Computed values

crystal  system  functional  remark  result
dried amorphous SiO2, with strained, exposed Si and 1.4 free OH per nm²  surface O atom (bonded to 2 Si; 1.6 Å below the surface's top heavy atom; one of 17 alike)  r2SCAN ΔSCF on r2SCAN+rVV10 geometries  its lab check passed, but had no case like this; one small patch, and a learned potential made the glass; the surface is metastable, as it has a lower form  vacuum-referenced O 1s core-level binding energy calibrated against one experimental peak 537.91 eV; O 1s binding energy shift relative to the substrate peak -0.26 eV; initial-state component of the O 1s binding energy shift with respect to the substrate line 0.00 eV; final-state component of the O 1s CLS (referenced to the substrate line) -0.26 eV
bare monoclinic HfO2(-111)  surface O atom (bonded to 4 Hf; 2.2 Å below the surface's top heavy atom; one of 6 alike)  r2SCAN ΔSCF on r2SCAN+rVV10 geometries  its lab check passed, but had no case like this  vacuum-referenced O 1s core-level binding energy calibrated against one experimental peak 535.37 eV; O 1s binding energy shift relative to the substrate peak -0.12 eV; initial-state component of the O 1s binding energy shift with respect to the substrate line -0.23 eV; final-state component of the O 1s CLS (referenced to the substrate line) 0.11 eV
amorphous Al2O3 with 7.2 OH per nm²  O atom (in CHO2; bonded to C; accepting an H bond from O) of reacted HCOOH (split into CHO2 (on Al) and H (on O)), coverage 0.90 per nm²  HSE06 ΔSCF on r2SCAN+rVV10 geometries  one small patch, and a learned potential made the glass; the surface is metastable, as it has a lower form; other products may be lower  O 1s binding energy (referenced to the vacuum level of the adsorbate-free surface, calibrated to one measured line) 537.58 eV; O 1s binding energy shift relative to the substrate peak 1.59 eV